Calculated properties

formula & case & functional & remark & result \\
\hline
Si(100)-(2×1), with one H on each dimer atom, carrying the product of RuO4 → RuO3* + O* (with further changes of bonds, opening one of the surface's Si-Si bonds, with one of its O inserted into a bond of the surface) & H2 adsorbed, 1.18 nm² cell & transition-state theory on HSE06-D3(BJ)//r2SCAN+rVV10 & not checked against measurements; the precursor's own reaction is doubtful; the reference surface relaxed to a lower form & Arrhenius E$_{des}$ for intact molecular desorption at 250 °C 0.00 eV; log10 of the rate constant for non-dissociative desorption in s⁻¹ at 150 °C 12.5; log10 of the rate constant for non-dissociative desorption in s⁻¹ at 250 °C 12.5; log10 of the rate constant for non-dissociative desorption in s⁻¹ at 350 °C 12.5; log10 of the rate constant for non-dissociative desorption in s⁻¹ at 450 °C 12.5 \\
aminated monoclinic HfO2(001), with 3.8 bridging NH2 and 3.8 bridging OH per nm² & reaction O-H* + HfCl4 → O-HfCl3* + HCl at a full inhibitor layer of aniline (bound by aniline + NH2* → C6H6N* + NH3; 3.8 per nm²), less one molecule per cell,, 1.06 nm² cell, gas at 10 Pa & transition-state theory on rev-vdW-DF2//r2SCAN+rVV10 & not checked against measurements; from a constrained structure, not a true saddle; the products lie above the transition state; the slab has a lower form; with estimated vibrations & k$_B$ T² d ln k/dT for the reaction from the adsorbed state at 250 °C 0.94 eV; log10 k$_{fwd}$ (k$_{fwd}$ in s⁻¹, adsorbed reactant) at 250 °C 4.6; log10 of the reactive sticking probability at 250 °C -0.1 \\
amorphous MoO$_3$ surface bearing 4.1 OH groups per square nanometer, a model of the native oxide on Mo metal & tetrakis(dimethylamido)hafnium adsorbed on a full inhibitor layer of butylphosphonic acid (bound by BuPO3H2 + OH* → PC4H10O3* + H2O; 3.4 per nm²), less one molecule per cell,, A = 1.46 nm², P = 10 Pa & transition-state theory on rev-vdW-DF2//r2SCAN+rVV10 & not checked against measurements; its electronic state is in doubt; may be too low, as electrons probably enter the slab's coarsely sampled conduction band; one patch of a glass that a learned potential made; the reference layer relaxed to a lower form; with estimated vibrations & log10 of the equilibrium site occupancy (fraction of sites) by the intact molecule at 250 °C, neglecting reactions -2.3 \\
bare (0001) face of ruthenium & reaction [C6H5FN]* + Ru(tmm)(CO)3 → [C6H5FN]Ru(tmm)(CO)2* + CO (Ru(tmm)(CO)3 = tricarbonyl(trimethylenemethane)ruthenium) at a full inhibitor layer of FC6H4NH2 (bound by FC6H4NH2 → C6H5NF* + ½ H2; 2.5 per nm²), less one molecule per cell,, A = 1.57 nm², P = 10 Pa & transition-state theory on rev-vdW-DF2//r2SCAN+rVV10 & not checked against measurements; from a constrained structure, not a true saddle; with estimated vibrations & log10 of the net rate per site in s⁻¹ at 150 °C, for this reaction in the absence of competing ones -10.7; log10 of the net rate per site in s⁻¹ at 250 °C, for this reaction in the absence of competing ones -8.9; log10 of the net rate per site in s⁻¹ at 350 °C, for this reaction in the absence of competing ones -7.7 \\
amorphous SiO2 with 4.1 OH per nm² & reaction O-H* + RuCpEt(CO)2 → O-RuEt(CO)2* + CpH (RuCpEt(CO)2 = dicarbonyl(cyclopentadienyl)(ethyl)ruthenium) at a full inhibitor layer of acetic acid (bound by AcOH + OH* → C2H3O2* + H2O; 3.4 per nm²), 1.45 nm² cell, gas at 10 Pa & transition-state theory on ωB97M-V//r2SCAN+rVV10 & not checked against measurements; one patch of a glass that a learned potential made; the slab has a lower form; with estimated vibrations & log10 of the net rate per site in s⁻¹ at 150 °C, for this reaction in the absence of competing ones -24.3; log10 of the net rate per site in s⁻¹ at 250 °C, for this reaction in the absence of competing ones -20.0; log10 of the net rate per site in s⁻¹ at 350 °C, for this reaction in the absence of competing ones -17.1 \\
bare (0001) face of cobalt & reaction HfCpCl3 → Hf(C5H5)Cl2* + Cl* (HfCpCl3 = trichloro(cyclopentadienyl)hafnium), A = 0.84 nm², P = 10 Pa & transition-state theory on rev-vdW-DF2//r2SCAN+rVV10 & this method missed its lab check on sticking probabilities & k$_B$ T² d ln k/dT for the reaction from the adsorbed state at 250 °C 0.02 eV; log10 k$_{fwd}$ (k$_{fwd}$ in s⁻¹, adsorbed reactant) at 250 °C 12.2; log10(k$_{rev}$/s⁻¹) at 250 °C 10.1; log10(forward TOF / s⁻¹) at 250 °C, without the back reaction 4.1 \\
bare TiN(100) & H2O adsorbed on a full inhibitor layer of trimethoxy(propyl)silane (bound by Si(nPr)(OMe)3 → SiC5H13O2* + CH3O*; 1.7 per nm²), 1.78 nm² cell & RPBE//r2SCAN+rVV10 & r2SCAN+rVV10 missed its lab check on layers' densities and losses & energy change on adsorption of the intact molecule (negative if bound) -0.16 eV \\
a-Si$_3$N$_4$ with 4.3 NH$_2$/nm² and 4.3 NH/nm² & reaction Ru(tmm)(CO)3 → Ru(tmm)(CO)2* + CO (Ru(tmm)(CO)3 = tricarbonyl(trimethylenemethane)ruthenium) at a full inhibitor layer of octylphosphonic acid (bound by OctPO3H2 + NH2* → PC8H18O3* + NH3; 4.3 per nm²), less one molecule per cell,, cell footprint 1.16 nm² & HSE06-D3(BJ)//r2SCAN+rVV10 & not checked against measurements; a lower path may exist; a structure isn't fully relaxed; energies may be too low, as the slab itself rearranged; from a constrained structure, not a true saddle; its edge-sharing tetrahedra may be unusually reactive; one patch of a glass that a learned potential made; the reference layer relaxed to a lower form; the slab has a lower form & transition-state level, with the zero of energy at the separated reactants 6.28 eV; activation barrier relative to the adsorbed state 6.95 eV; increase in TS energy caused by the inhibitor, relative to the uninhibited surface, each at its best site 5.43 eV \\
amorphous Al2O3 with 7.2 OH per nm², carrying the product of O-H* + RuCp2 → O-Ru(C5H5)* + CpH & H2 adsorbed, 1.11 nm² cell, gas at 10 Pa & transition-state theory on r2SCAN+rVV10 & not checked against measurements; a bond of the adsorbed molecule is much longer than in the gas; one patch of a glass that a learned potential made; the slab has a lower form & log10 of the equilibrium site occupancy (fraction of sites) by the intact molecule at 250 °C, neglecting reactions -9.3 \\
amorphous WO$_3$ with 4.1 OH/nm² (model of the native oxide on W) & reaction C5H13O3Si* + H* → C5H14O3Si at a full inhibitor layer of trimethoxy(propyl)silane (bound by Si(nPr)(OMe)3 + H* → SiC5H13O2* + CH4O; 2.0 per nm²), cell footprint 1.46 nm² & transition-state theory on HSE06-D3(BJ)//r2SCAN+rVV10 & r2SCAN+rVV10 missed its lab check on layers' densities and losses; one patch of a glass that a learned potential made; the reference surface relaxed to a lower form & E$_a$(forward, 250 °C) in the Arrhenius rate law 1.78 eV; log10 of the forward rate constant in s⁻¹ at 250 °C -4.5; log10(k$_{rev}$/s⁻¹) at 250 °C 0.4 \\
bare (110) face of molybdenum & H2 adsorbed on a full inhibitor layer of butanoic acid (bound by nPrCOOH → C4H7O* + O* + ½ H2; 3.9 per nm²), cell footprint 1.54 nm² & rev-vdW-DF2//r2SCAN+rVV10 & r2SCAN+rVV10 missed its lab check on layers' densities and losses & energy change on adsorption of the intact molecule (negative if bound) 0.05 eV \\
amorphous Si$_2$N$_2$O substrate exposing 1.7 NH$_2$, 3.4 OH and 3.4 NH sites per square nanometer & reaction O-H* + Hf(OtBu)4 → O-Hf(OtBu)3* + tBuOH (Hf(OtBu)4 = tetrakis(tert-butoxo)hafnium), cell footprint 1.18 nm² & r2SCAN+rVV10 & not checked against measurements; its edge-sharing tetrahedra may be unusually reactive; one patch of a glass that a learned potential made; the slab has a lower form & reaction energy with the products still adsorbed, referenced to the separated reactants -1.26 eV; ΔE$_r$ for non-interacting reactants going to non-interacting products -0.97 eV; overall reaction energy, separated reactants to separated products (annealed surface) -1.10 eV; gaseous product desorption energy 0.29 eV \\